Simulation summary

1. ordered Mg0.5Cd0.5At2 in No. 17, 2/2 superlattice: r²SCAN harmonic mean of the directional hole effective masses 0.643 m₀
2. rock-salt SrO: GGA-PBEsol harmonic mean of the directional hole effective masses 0.802 m₀, Hill-averaged shear modulus GH 59.48 GPa, Young's modulus (Voigt–Reuss–Hill average) 147.3 GPa, C11 185.6 GPa, C12 47.96 GPa, C44 53.95 GPa; vs measured: shear modulus 59 GPa (cubic, 293 K, polycrystal average from single-crystal data), Young's modulus 143 GPa (cubic, 293 K, polycrystal average from single-crystal data), C11 160.1 GPa (cubic, single crystal, 300 K), C12 43.5 GPa (rock salt, single crystal), C44 56 GPa
3. Ba2SrMgSe2S2 in Pm, 3 + 3 superlattice: HSE06 harmonic mean of the directional hole effective masses 0.645 m₀
4. ordered Sc0.5Al0.25Ga0.25N in No. 6, 1/1 superlattice: LDA harmonic mean of the directional hole effective masses 1.399 m₀
5. LaGaTe2 in No. 31: MS-PBEl harmonic mean of the directional hole effective masses 0.448 m₀, median photon energy of the optical transitions 3.116 eV
6. Rb2KCu3AsP in R3m: LDA harmonic mean of the directional hole effective masses 0.985 m₀
7. Rb2K2AgAuP2 in C2, 1 + 1 superlattice: r²SCAN (remark: doubtful: two programs disagree under PBEsol) harmonic mean of the directional hole effective masses 2.149 m₀
8. ordered Na2Si0.5Ge0.5O3 in No. 8, 2/2 superlattice: SOGGA (remark: doubtful) harmonic mean of the directional hole effective masses 4.543 m₀